DFT results

| formula | symmetry | method | remark | result |
|---|---|---|---|---|
| AlCr2W | No. 44 | DFT-r2SCAN | - | atomic volume 13.8 Å³/atom |
| Dy6TeO12 | No. 148 | DFT-r2SCAN | - | ab-plane effective electron mass 0.77 m_0; electron effective mass along the c axis 0.99 m_0 |
| NiMg6CaO8 | No. 123 | r2SCAN+U | - | E_above_hull 78 meV per atom; density 3.90 g/cm³ |
| Al16Ir7Ti6 | No. 225 | DFT-r2SCAN | - | electric field gradient (EFG) V_zz at titanium nuclei 3.57 ×10²¹ V/m²; asymmetry parameter of the electric field gradient at Ti 0.00; magnitude of the Ti quadrupole coupling constant 21.3 MHz; highest pure quadrupole resonance frequency of titanium 4.57 MHz |
| Ga8Ir2Mn | No. 12 | DFT-r2SCAN | - | mean Bader atomic volume of manganese 12.9 Å³; mean Bader atomic volume of iridium 23.5 Å³; mean Bader atomic volume of gallium 17.0 Å³ |
| Li6CuB4O10 | P1 | DFT-r2SCAN | - | elastic constant C44 30.8 GPa; elastic constant C55 42.7 GPa; elastic constant C66 56.6 GPa; elastic constant C14 4.0 GPa; elastic constant C15 -1.9 GPa; elastic constant C16 -64.3 GPa |
| SnRbCsCl4 | No. 107 | r2SCAN+rVV10 shifted to the HSE06 gap | - | n_⊥c (λ = 589 nm) 2.72; refractive index at 589 nm for light polarized along c 1.85 |
| C22H18Cr2HgO10 | No. 2 | r2SCAN+rVV10 shifted to the HSE06 gap | - | lowest photon energy with direct absorption coefficient α_dir ≥ 1 μm⁻¹ 3.41 eV; computed onset–gap separation (E_onset − E_gap) 0.02 eV; lowest photon energy with direct absorption coefficient α_dir ≥ 10 μm⁻¹ 3.41 eV; direct contribution to the absorption coefficient at 589 nm 0.00 per μm; maximum theoretical PV efficiency for a 0.5-micrometer-thick absorber (direct absorption only) 1.6 % |
| Am2RaK2O7 | No. 139 | DFT-r2SCAN | - | oxygen 2p occupation number per atom 4.8; mean energy of the filled oxygen 2p states measured from the valence band edge -2.32 eV |
| GaAlO3 | R32 | DFT-r2SCAN | - | K/μ 1.91; longitudinal acoustic velocity 8.88 km s⁻¹; shear-wave speed c_s 4.93 km s⁻¹; mean sound velocity v_m 5.50 km s⁻¹; θ_D 785 K; κ_min 2.4 W/m-K |
| ZnLa2BaS5 | No. 140 | DFT-r2SCAN | - | elastic constant C11 102 GPa; elastic constant C12 44.4 GPa; elastic constant C13 39.8 GPa; elastic constant C33 114 GPa; elastic constant C44 36.3 GPa; elastic constant C66 38.3 GPa |
| Rh3Mg5 | No. 65 | DFT-r2SCAN | - | (ρλ)_max (worst transport axis) 36.4 ×10⁻¹⁶ Ω m² |
| La7NBr12 | R-3 | r2SCAN+rVV10 | - | saturation magnetisation μ_0M_s 0.036 T; spin polarization at the Fermi level -73 % |
| ZnCu4Zr5 | No. 123 | DFT-r2SCAN | - | 450 nm reflectance 43 %; 550 nm reflectance 51 %; 633 nm reflectance 54 %; 650 nm reflectance 54 % |
| BaCr2P4O14 | No. 2 | r2SCAN+U | - | average Ba Bader charge 1.71 e; average Cr Bader charge 2.01 e; average P Bader charge 3.88 e; average O Bader charge -1.52 e |
| MgLaSi | No. 62 | DFT-r2SCAN | - | formation energy -0.57 eV atom⁻¹ |
| PrNi2Bi2 | P4/nmm | DFT-r2SCAN | - | density of states at the Fermi energy 0.43 per eV per atom |
| La5Sb4Te | No. 71 | r2SCAN+rVV10 | metallic, and in good metals electrons carry most of the heat | K/μ 1.75; longitudinal acoustic velocity 4.04 km s⁻¹; shear-wave speed c_s 2.30 km s⁻¹; mean sound velocity v_m 2.56 km s⁻¹; θ_D 234 K; κ_min 0.45 W/m-K |
| IrAcRa2O6 | No. 148 | DFT-r2SCAN | - | Ir local moment 0.88 μB; O local moment 0.11 μB |
| Ir3Rh3Hf2 | No. 47 | DFT-r2SCAN | - | Hf 5d PDOS at E_F (states/eV/Hf atom) 0.39; Rh 4d PDOS at E_F (states/eV/Rh atom) 0.62; Ir 5d PDOS at E_F (states/eV/Ir atom) 0.74 |
| In2SrBa2 | No. 164 | DFT-r2SCAN | - | atomic volume 43.1 Å³/atom |
| ZnSr2Sb2 | No. 72 | r2SCAN+rVV10 | - | E_above_hull 0.0 meV per atom; cohesive energy (E_coh) 3.25 eV atom⁻¹; density 5.11 g/cm³; spin-orbit-corrected formation energy per atom -1.017 eV atom⁻¹ |
| BiB2O4F | No. 145 | r2SCAN shifted to the HSE06 gap | - | n_⊥c (λ = 589 nm) 1.90; refractive index at 589 nm for light polarized along c 1.94 |
| CoPrSb2 | No. 129 | DFT-r2SCAN | - | antimony 5p occupation number per atom 3.5; normalized first moment of the occupied Sb 5p projected density of states about E_F -3.15 eV |